Calculated properties

WVNbTi (F-43m) | DFT-HSE06 | cell volume per atom 15.8 Å3/atom
Nb2ZnGa5 (Cmmm) | PET-MAD-S 1.6 (machine-learned potential) | cell volume per atom 15.6 Å3/atom
WV4Mn (F-43m) | DFT-HSE06 | cell volume per atom 14.0 Å3/atom
PbSnZnBeAs4 (I-4) | DFT-HSE06 | cell volume per atom 24.3 Å3/atom
InAlPBi (Pmc21) | DFT-PBEsol | cell volume per atom 28.0 Å3/atom
HfS3 (P21/m), +2% uniaxial strain along [100] | PET-OMat-S+D3(BJ) (machine-learned potential) | cell volume per atom 20.1 Å3/atom
Al2Ga3P4Sb (R3m) | DFT-PBEsol | cell volume per atom 21.8 Å3/atom
Sn2TiHfC4 (P3m1) | PET-MAD-S 1.6+D3(BJ) (machine-learned potential) | cell volume per atom 15.1 Å3/atom